Computed values

TbRh₂In intermetallic (Fm-3m, no. 225) | r2SCAN | formation energy -0.83 eV per atom
zirconium titanium antimonide (Zr₂TiSb) (I-4, no. 82) | r2SCAN | formation energy -0.50 eV per atom
CaCdCl4 (R-3m) | r2SCAN+rVV10 | formation energy -2.09 eV per atom
InGa5B2O12 (P21/m) | r2SCAN | formation energy -2.16 eV per atom